* HfGeSe in #129: the bands' velocities (r2SCAN, with PBEsol's spin-orbit correction) unscreened plasma frequency (r2SCAN, spin-orbit corrected where applicable) 2.22 eV
* Ti3Ta2C4 in #12, (001) facet: DFT (r2SCAN) surface formation energy 2.29 J/m2